Computed values

According to r2SCAN meta-GGA, the Mössbauer signal from 193Ir nuclei in hexagonal LaIrSi in P6_3/mmc has a quadrupole splitting (Ir) of 3.38 mm/s, a field gradient Vzz (Ir) of 21.9 ×10²¹ V/m² and a field gradient's asymmetry (Ir) of 0.00.